Calculated properties

Compound  Symmetry  System  Functional  Remark  Result
NbSeSi  P4/nmm  zinc-on-silicon substitution (ZnSi), 1 in 8  r2SCAN+D3(BJ)  -  N(E) within ~0.4 eV of EF 0.389 states/eV per atom
Si2CGe  Cm  (010) surface, 6.6 Å film  HSE06  doubtful: this k-mesh is coarse for a metal  CBM depth below vacuum 4.2 eV
WC-type tungsten mononitride  -  strontium-on-tungsten substitution (SrW), 1 in 18  r2SCAN  -  unit-cell edge length a 2.876 Å; unit cell dimension c 2.952 Å; avg. dopant–NN distance (6 neighbors) 2.397 Å; ΔV/V (per-atom volumes) 3.819 %
ordered Mg0.2Cd0.8Se0.2Te0.8  Cm  (010) surface plane, 4.5 Å film  r2SCAN  -  surface energy σ 0.3 J m⁻²
FeMnP2Zr  I-4m2  -  r2SCAN  -  N(E) within ~0.4 eV of EF 0.538 states/eV per atom
Au3Bi2KRb2  R-3m  neutral gold vacancy (VAu), 32-atom cell  r2SCAN  -  theoretical electronic gap between occupied and empty levels 0.000 eV
PtPd2Au  C2/m  Ag substituting for Au, 1 in 9  MACE-MPA-0 (machine-learned potential)  -  energy of substitution -0.1 eV
Ta6W5Co  Immm  -  EAM (force field)  -  elastic-constant Debye temperature TD 295.3 K
Ti3Pd4  R-3  -  LDA  -  N(E) within ~0.4 eV of EF 1.135 states/eV per atom
O4TaTi  P2/c  -  PBEsol+SOC  -  magnetization M 0.2 μ_B/atom
Ag2SSe2Sn  Cmc2_1  (010) surface plane, 10.9 Å film  PBEsol  -  CBM depth below vacuum 4.9 eV
BaSbGaS4  P21/m  Cd substituting for Ga, 1 in 4  PBEsol  -  energy of substitution 2.0 eV